Calculated properties

With GGA-PBE, we obtain for the (10-10) surface of ZrTiN2 (R-3m) (4.5 Å film) a work function of 3.9 eV.